DFT results

We ran r2SCAN+rVV10 on a Mn substitutional on Mg in Al3Ag4MgCa2 (space group P-4m2) (1 in 4) and found that its substitution energy E_sub is 0.5 eV.